{"formula": "MoRu", "sg": "No. 187", "case": "(11-20) surface plane, 12.3 Å film", "xc": "DFT (PBEsol)", "electronic density of states near the Fermi level (within about 0.2 eV) [states/eV per atom]": 0.904}
{"formula": "ordered Sn0.5Ge0.5S0.25Se0.75", "sg": "No. 6", "case": "neutral Ge monovacancy (site 2 of 4), 32-atom cell", "xc": "r2SCAN+rVV10", "calculated largest gap near EF [eV]": 0.967, "calculated ε(lowest unoccupied) − ε(highest occupied) [eV]": 0.096}
{"formula": "Hf2IrAgSn2", "sg": "R3m", "case": "neutral Hf interstitial, 24-atom cell", "xc": "BLYP", "remark": "doubtful: the moment doesn't fit the electron count, so bands are partly filled on this k-mesh", "net magnetic moment of the simulation cell (spin only) [μ_B]": 1.556, "maximum spin magnetic moment on a single atom [μ_B]": 0.367}
{"formula": "NiTh", "sg": "No. 62", "case": "Mn on the Ni site (site 2 of 2), 1 in 16", "xc": "r2SCAN+rVV10", "electronic density of states near the Fermi level (within about 0.4 eV) [states/eV per atom]": 0.836}